Simulation summary

## hydroxylated m-ZrO2(-111) slab carrying 4.5 bridging OH per nm², reaction O-H* + MoO2Cl2 → O-MoO2Cl* + HCl at a full inhibitor layer of butylphosphonic acid (bound by BuPO3H2 + OH* → PC4H10O3* + H2O; 4.5 per nm²), 1.33 nm² cell, gas at 10 Pa
transition-state theory on HSE06-D3(BJ)//r²SCAN+rVV10 results
remark: not checked against measurements; from a constrained structure, not a true saddle; the reference layer relaxed to a lower form; with estimated vibrations
lg(k/s⁻¹) for the reaction starting from the adsorbed state, 400 °C: -15.3

## Cr(CO)6 adsorbed on Ir(111)-(2×2)-O with 0.25 ML O in fcc hollows, coverage 0.98 per nm², intact
r²SCAN+rVV10 results
remark: at best metastable, as a reacted form is lower in r2SCAN+rVV10
minimum nonbonded O(ads)···Ir(surf) distance: 2.94 Å

## underdense amorphous InGaZnO4 of density 5.24 g/cm³, O atom (bonded to 1 Ga and 3 Zn; 2.95 Å from the defect) at interstitial H (charge +1; as a hydroxyl; nearest metals Ga at 2.5 Å, Zn at 2.7 Å, In at 2.9 Å, Ga at 3.0 Å and In at 3.0 Å)
LAK on r²SCAN geometries results
remark: such values missed their lab check; a learned potential made the glass
¹⁷O quadrupolar coupling constant C_Q: -3.26 MHz

## a-InZnO (In:Zn = 1:3), O atom (bonded to 1 In and 3 Zn at 1.90 to 2.17 Å), defect-free, quenched sample 4
r²SCAN with semicore states results
remark: such values missed their lab check; a learned potential made the glass
¹⁷O quadrupolar coupling constant C_Q: -1.40 MHz

## cyclo[CH(SiI3)CHCHCHCH] adsorbate on PtSi(011) with Si termination (axes b < a < c)
detailed balance with unit sticking on rev-vdW-DF2 results
remark: this method missed its lab check on binding energies
log10 of the desorption rate constant in s⁻¹ at 200 °C: -4.2
log10 of the desorption rate constant in s⁻¹ at 300 °C: 0.0
log10 of the desorption rate constant in s⁻¹ at 400 °C: 2.9

## SiCl4 adsorbed on GaN(0001), with H on three in four of the top Ga atoms, coverage 0.95 per nm², reacted: split into SiH2Cl2 (with H2 from the surface, on Ga) and 2 × Cl (on Ga), 2 Si-Cl bonds opened
RPBE-D3//r²SCAN+rVV10 results
remark: not checked against measurements; the slab has an unscreened polarization field; other products may be lower
reactive adsorption energy E_ads vs. gas-phase adsorbate (more negative = stronger binding): -1.45 eV

## one Mo adatom on strained W(110) (εxx = εyy = +3%)
RPBE results
remark: the same calculation in r2SCAN+rVV10 missed its lab check on metal adatoms
Eb of the adatom relative to the free atom (negative = bound): -5.263 eV

## carbon-bridged OSG (SiCOH) with bridging CH2:O = 1:3 (model Si32C16O48H32), reaction Si-O + HCl → Si-Cl + H-O of one molecule with one Si-O bond, at one 1.63 Å bond picked for a low product, with the attacked Si bonded to 3 O and 1 C, and the leaving O to 2 Si at an angle of 148° to the bond
rev-vdW-DF2 on r²SCAN+rVV10 geometries results
remark: the same calculation in r2SCAN+rVV10 missed its lab check on reaction energies; the glass is a bond-switching model
reaction energy ΔE referenced to the isolated molecule and the bare glass, negative if favorable: 0.12 eV

## monoclinic hafnium(IV) oxide, Co interstitial, net spin 2 μB at charge +1 and 1 μB at charge 0, in a metastable form at charge 0
DFT-r2SCAN results
remark: this method missed its lab check
trap level Et − Ev (+/0): 3.61 eV
trap depth Ec − Et (+/0): 0.98 eV

## amorphous Al2O3 with 7.2 OH per nm², reaction O-H* + Ru(tmm)(CO)3 → O-Ru(CO)3(tmm·H)* (Ru(tmm)(CO)3 = tricarbonyl(trimethylenemethane)ruthenium) at a full inhibitor layer of ethanol (bound by EtOH + OH* → C2H5O* + H2O; 5.4 per nm²), less one molecule per cell,, 1.11 nm² cell, gas at 10 Pa
transition-state theory on rev-vdW-DF2//r²SCAN+rVV10 results
remark: not checked against measurements; one patch of a glass that a learned potential made; the slab has a lower form; with estimated vibrations
lg(k/s⁻¹) for the reaction starting from the adsorbed state, 250 °C: -14.4

## adsorbate-free Si(001)-(2×1) strained biaxially by −3.0% in the surface plane, reaction Bi (second layer) + Si (top layer) → Bi (top layer) + Si (second layer) (direct exchange between the top two layers; the two bonded atoms swap places directly, with no adatom or vacancy to help), 2.22 nm² cell
r²SCAN+rVV10 results
remark: not checked against measurements
energy of reaction: -1.80 eV

## gas-phase reaction In(iPr)Cl2 → InHCl2 + propene
ωB97M(2)//PBE0-D3(BJ) results
remark: not checked against measurements
HTS − H_reactants at 298 K, single step: 206.4 kJ mol⁻¹

## elemental ruthenium (Ru) (P63/mmc, No. 194), vacancy-mediated migration of W, on Ru's site, paired with a vacancy of Ru
DFT-r2SCAN results
remark: this method missed its lab check on differences between solutes
diffusion activation energy at the equilibrium vacancy concentration: 5.15 eV
Q at fixed vacancy concentration: 2.33 eV

## yttrium aluminum nitride YAl3N4 (Cm, No. 8), substitutional Sn impurity at the Y site, an ordered alloy
DFT-HSE06 results
nearest-neighbour Sn–N distance, charge state +1: 2.00 Å
off-centre displacement of the Sn atom at charge +1: 0.04 Å

## the first transition state in the aqueous cleavage of the Ga-As bond of Ga(OH)2(H2O)-AsH2 (a cluster model of GaAs) by H3PO4, 4 further explicit waters, etchant at 1 mol/L, a path on which the metal first binds the new group; at this point: Ga-O forms
B3LYP-D4/C-PCM results
Ga(central)–As(leaving) bond length: 2.413 Å
imaginary-mode frequency νi (magnitude): 55 cm-1
forming Ga–O bond distance: 2.852 Å
angle between the forming bond and the leaving-group bond: 79 deg

## an isolated pair of neutral Al and K atoms, lowest electronic state found, relative to the separate atoms
scalar-relativistic CCSD(T) results
remark: not checked against measurements
potential energy of interaction with the atoms 1.5 Å apart: 12.79 eV
potential energy of interaction with the atoms 1.6 Å apart: 9.292 eV
potential energy of interaction with the atoms 1.8 Å apart: 5.125 eV
potential energy of interaction with the atoms 2 Å apart: 2.851 eV
potential energy of interaction with the atoms 2.2 Å apart: 1.494 eV
potential energy of interaction with the atoms 2.4 Å apart: 0.680 eV

## bare, unpassivated (110) NiAl, C atom (in a molecule with no bond to the surface; bonded to 3 H and C; one of 2 alike) of intact adsorbed Ru(EtCp)2, coverage 1.08 per nm²
r²SCAN ΔSCF on r²SCAN+rVV10 geometries results
remark: not checked against measurements
initial-state part of the C 1s shift (relative to C bonded to 3 H and C in gaseous Ru(EtCp)2, after adding the adsorbate-free surface's work function): 0.42 eV

## the gas-phase dissociation InMe2(iBu)⁺ → InMe2⁺ + iBu
ωB97M-V//ωB97X-D3(BJ) results
remark: not checked against measurements
D(0 K): 0.85 eV

## alpha-quartz SiO2 (P3221), interstitial O next to interstitial O, charge -1, spin 1/2, about C1 symmetry, nucleus: O with 1 O at 1.31 Å and 1 Si at 2.03 Å, part of the defect and with the most spin
DFT-HSE06 results
¹⁷O hyperfine coupling (Axx + Ayy + Azz)/3: -45.7 MHz
A_dip(¹⁷O) (A∥ = A_iso + 2A_dip): -91.0 MHz
Voronoi atomic spin population ρ: 0.514 electrons
s contribution to the site's PAW-sphere spin magnetisation: 0.009 electrons
integrated p spin density inside the atomic PAW sphere: 0.430 electrons

## the gas-phase dissociative electron attachment e⁻ + Ga(NEtMe)3 → Ga(NEtMe)2 + NEtMe⁻
ωB97M-V//ωB97X-D3(BJ) results
remark: not checked against measurements
reaction threshold energy from thermochemistry at 0 K: 2.58 eV

## reaction CpH* → (Cp)* + H* on Si-terminated hexagonal MoSi2(10-11)
harmonic transition-state theory on r²SCAN+rVV10//rev-vdW-DF2 results
remark: the same calculation in rev-vdW-DF2 missed its lab check on barriers
base-10 logarithm of the forward reaction rate constant in s⁻¹ at 200 °C: 4.1
base-10 logarithm of the forward reaction rate constant in s⁻¹ at 300 °C: 5.6
base-10 logarithm of the forward reaction rate constant in s⁻¹ at 400 °C: 6.8
log10 of the site-normalized backward rate constant in s⁻¹ at unit coverages, 300 °C: 6.1
log10 of the probability of reaction per surface impingement from the gas at 300 °C: -0.1

## boron nitride (BN) (F-43m, No. 216), (111) intrinsic stacking fault, under 2% compressive biaxial strain in the plane
LDA on r²SCAN geometries results
remark: not checked against measurements
planar fault energy: 132 mJ/m²

## one Cs atom on free-standing pristine monolayer 1T-HfSe2, where it lands, in a periodic sheet of 48 atoms
HSE06+rVV10 on r²SCAN+rVV10 geometries results
remark: the spin state depends on the k-mesh
HOMO energy relative to the vacuum level on the atom's side: -3.73 eV
LUMO energy relative to the vacuum level on the atom's side: -3.50 eV

## rhombohedral LaAlO3 (R-3c), interstitial H, in its lowest form at each charge
DD-r²SCAN results
remark: rough, as the host's stress is far from linear; not checked against measurements
relaxation volume in charge state -1 with the Fermi level at the valence band maximum: 6.1 Å³
relaxation volume for q = -1, EF at the CBM: 7.5 Å³
formation energy shift per percent of tensile biaxial (001) strain, q = -1, at EF = EV: -64 meV/%
strain derivative of the defect formation energy for uniaxial stress along [100] (tensile strain positive), charge state -1, EF at the VBM, minimum over defect orientations: -145 meV/%
max. dE_f/dε over orientations (uniaxial stress ∥ [100], tensile ε > 0, q = -1, EF = E_VBM): 59 meV/%